We ran DFT-r2SCAN on Mo3Rh5 (Amm2) and found that its formation energy is -0.22 eV atom⁻¹.

When the lithium strontium antimonide Li4Sr3Sb4 (Immm, No. 71) is calculated with r2SCAN+rVV10, the onset of interband transitions is 0.91 eV, the α_s (opaque sample) is 69 %, the T_lum (film thickness 10 nm) is 54 %, the width of the photon-energy range with hyperbolic dispersion is 0.07 eV and the interband ε_2 averaged over 800–2500 nm is 1.3.

We ran r2SCAN+U on the lithium gallium vanadium oxide LiGa4VO8 (C2/m, No. 12) and found that its cell volume per atom is 9.9 Å3/atom.

We ran DFT-r2SCAN on the rubidium terbium holmium oxide Rb2TbHoO4 (P2/m, No. 10) and found that its conduction-band density-of-states effective mass is 0.76 m0, its N_c at room temperature is 1.7e+19 cm⁻³, its energy separation to the next conduction band is 0.07 eV, its hole effective mass m_p* is 2.2 m0, its DOS effective mass m*_DOS (holes) is 6.6 m0 and its effective density of states for holes at room temperature is 4.3e+20 cm⁻³.

When BaPt2SnBi intermetallic (P2_1/m, No. 11) is calculated with r2SCAN+rVV10, the width of the photon-energy range with hyperbolic dispersion is 0.00 eV and the interband ε_2 averaged over 800–2500 nm is 26.

When the scandium cobalt germanide Sc2Co2Ge (Immm, No. 71) is calculated with DFT-r2SCAN, the real dielectric function ε_1(633 nm) is 3.4 and the ε″(633 nm) is 19.

When Pd5Sb2Te2 (C2/m) is calculated with DFT-HSE06, the bandgap calculated with spin–orbit coupling (SOC) is 0.00 eV.

When BaAg2SiTeSe3 (P1) is calculated with r2SCAN+rVV10, the d_NN(Si–Se) is 2.27 angstrom, the d_NN(Si–Te) is 2.52 angstrom, the d_NN(Ag–Se) is 2.58 angstrom and the d_NN(Ba–Se) is 3.39 angstrom.

When Ca3 Co1 O12 Se4 (I4_1/a, No. 88) is calculated with r2SCAN+U, the cell volume per atom is 16.2 Å3/atom.

We ran r2SCAN+U on the strontium silver copper fluoride SrAg2CuF6 (P2_1/c, No. 14) and found that its magnetization M is 0.10 μB/atom.

We ran r2SCAN+rVV10 on Hg3Ta2(SO4)F10 (Fdd2) and found that its Pugh's ratio B/G is 2.86, its compressional wave velocity is 2.55 km s⁻¹, its transverse speed of sound is 1.25 km s⁻¹, its average speed of sound is 1.40 km s⁻¹, its T_Debye is 167 K and its minimum phonon thermal conductivity is 0.45 W/(m·K).

When NiAsTe (Pmn21) is calculated with DFT-r2SCAN, the N(E_F) is 0.56 per eV per atom.

When the magnesium vanadium oxide Mg9V10O24 (P-1, No. 2) is calculated with r2SCAN+U, the elastic modulus c44 is 58.0 GPa, the elastic modulus c55 is 53.3 GPa, the elastic modulus c66 is 83.6 GPa, the elastic modulus c14 is 15.8 GPa, the elastic modulus c15 is 0.3 GPa and the elastic modulus c16 is 1.6 GPa.

When Ce2NiO2Se2 (P-4m2) is calculated with DFT-r2SCAN, the interband ε_2 averaged over 800–2500 nm is 13.

We ran DFT-r2SCAN on AgPdO2 (C2/m) and found that its elastic modulus c44 is 36.8 GPa, its elastic modulus c55 is 26.8 GPa, its elastic modulus c66 is 22.4 GPa, its elastic modulus c15 is 14.4 GPa, its elastic modulus c25 is 0.9 GPa and its elastic modulus c35 is -28.6 GPa.

When Mg3ZrPd12 intermetallic (P4/mmm, No. 123) is calculated with DFT-r2SCAN, the Zr 4d partial density of states at the Fermi level per eV per Zr atom is 0.59 and the Pd 4d partial density of states at the Fermi level per eV per Pd atom is 0.78.

When Mg2Zr3Ag2 intermetallic (Cmmm, No. 65) is calculated with DFT-r2SCAN, the real dielectric function ε_1(633 nm) is -16 and the ε″(633 nm) is 25.

When maricite-type AgMnVO4 is calculated with r2SCAN+U, the hull distance is 11 meV atom⁻¹ and the mass density is 5.26 g/cm3.

When the tantalum copper silicide Ta2CuSi (Amm2, No. 38) is calculated with DFT-r2SCAN, the interband contribution to ε_2 at 0.5 eV is 16, the interband contribution to ε_2 at 0.75 eV is 25, the interband contribution to ε_2 at 1 eV is 25, the interband contribution to ε_2 at 1.25 eV is 26, the interband contribution to ε_2 at 1.5 eV is 27 and the interband contribution to ε_2 at 2 eV is 21.

When the gadolinium yttrium boride GdYB8 (Cmmm, No. 65) is calculated with DFT-r2SCAN, the shortest B–B bond length is 1.64 angstrom, the d_NN(Y–B) is 2.73 angstrom and the d_NN(Gd–B) is 2.74 angstrom.

When TiNb5 intermetallic (Cmmm, No. 65) is calculated with DFT-r2SCAN, the cell volume per atom is 17.9 Å3/atom.

We ran DFT-r2SCAN on the barium lanthanum boride Ba3LaB24 (P4/mmm, No. 123) and found that its elastic modulus c11 is 426 GPa, its elastic modulus c12 is 25.9 GPa, its elastic modulus c13 is 25.6 GPa, its elastic modulus c33 is 421 GPa, its elastic modulus c44 is 111 GPa and its elastic modulus c66 is 113 GPa.

When Ca1 Sb1 Te2 (P4/mmm, No. 123) is calculated with r2SCAN+rVV10, the 5s orbital population per Sb atom (occupied states) is 1.9, the occupied Sb 5s band center relative to the Fermi level is -9.19 eV, the 5p orbital population per Sb atom (occupied states) is 3.0, the occupied Sb 5p band center relative to the Fermi level is -3.27 eV, the 5s orbital population per Te atom (occupied states) is 1.9 and the occupied Te 5s band center relative to the Fermi level is -11.75 eV.

We ran r2SCAN + SOC on V5Ga4 (P63/mcm) and found that its MAE per unit volume is -0.18 MJ/m³ and its E_MCA is -0.029 meV per magnetic atom.